{"formula": "C8H4F6N4Zn", "sg": "P64, hexagonal", "xc": "r²SCAN+rVV10", "electron effective mass for density of states calculations [m₀]": 7.8, "effective DOS N_c (T = 300 K) [cm⁻³]": 5.5e+20, "energy separation to the next conduction band [eV]": 0.00, "hole effective mass [m₀]": 18, "effective hole mass for density of states calculations [m₀]": 15, "effective DOS N_v (T = 300 K) [cm⁻³]": 1.5e+21}
{"formula": "Mg(ClO4)2·2H2O", "sg": "C2/m", "xc": "r²SCAN+rVV10", "electron effective mass for density of states calculations [m₀]": 0.58, "effective DOS N_c (T = 300 K) [cm⁻³]": 1.1e+19, "energy separation to the next conduction band [eV]": 1.42, "hole effective mass [m₀]": 7.1, "effective hole mass for density of states calculations [m₀]": 11, "effective DOS N_v (T = 300 K) [cm⁻³]": 9.3e+20}
{"formula": "Na2Si2Se5", "sg": "Cmcm, orthorhombic", "xc": "r²SCAN+rVV10", "electron effective mass for density of states calculations [m₀]": 0.84, "effective DOS N_c (T = 300 K) [cm⁻³]": 1.9e+19, "energy separation to the next conduction band [eV]": 0.15, "hole effective mass [m₀]": 1.3, "effective hole mass for density of states calculations [m₀]": 3.9, "effective DOS N_v (T = 300 K) [cm⁻³]": 2e+20}
{"formula": "CsNa2TaO4", "sg": "I-42m, tetragonal", "xc": "r²SCAN", "electron effective mass for density of states calculations [m₀]": 0.55, "effective DOS N_c (T = 300 K) [cm⁻³]": 1e+19, "energy separation to the next conduction band [eV]": 2.18, "hole effective mass [m₀]": 2.8, "effective hole mass for density of states calculations [m₀]": 9.9, "effective DOS N_v (T = 300 K) [cm⁻³]": 7.8e+20}
{"formula": "RbSrVF6", "sg": "Imma, orthorhombic", "xc": "r²SCAN+U", "electron effective mass for density of states calculations [m₀]": 33, "effective DOS N_c (T = 300 K) [cm⁻³]": 4.8e+21, "energy of the next same-spin conduction band above the lowest conduction band [eV]": 1.22, "effective hole mass for density of states calculations [m₀]": 30, "effective DOS N_v (T = 300 K) [cm⁻³]": 4e+21, "separation of the two highest valence bands in the VBM spin channel [eV]": 0.01}
{"formula": "PbAlSbO6", "sg": "P-31c, trigonal", "xc": "r²SCAN", "electron effective mass for density of states calculations [m₀]": 0.20, "effective DOS N_c (T = 300 K) [cm⁻³]": 2.2e+18, "energy separation to the next conduction band [eV]": 2.27, "hole effective mass [m₀]": 5.7, "effective hole mass for density of states calculations [m₀]": 23, "effective DOS N_v (T = 300 K) [cm⁻³]": 2.8e+21}
{"formula": "Rb4UBr7", "sg": "C2/m, monoclinic", "xc": "r²SCAN+U", "electron effective mass for density of states calculations [m₀]": 3.6, "effective DOS N_c (T = 300 K) [cm⁻³]": 1.7e+20, "energy of the next same-spin conduction band above the lowest conduction band [eV]": 0.17, "energy separation to the opposite-spin conduction band minimum [eV]": 0.34, "hole effective mass [m₀]": 10, "effective hole mass for density of states calculations [m₀]": 6.7}
{"formula": "Tl3YBi2Se6", "sg": "C2/m, monoclinic", "xc": "r²SCAN+rVV10", "electron effective mass for density of states calculations [m₀]": 0.30, "effective DOS N_c (T = 300 K) [cm⁻³]": 4.1e+18, "energy separation to the next conduction band [eV]": 0.79, "hole effective mass [m₀]": 0.83, "effective hole mass for density of states calculations [m₀]": 1.1, "effective DOS N_v (T = 300 K) [cm⁻³]": 2.8e+19}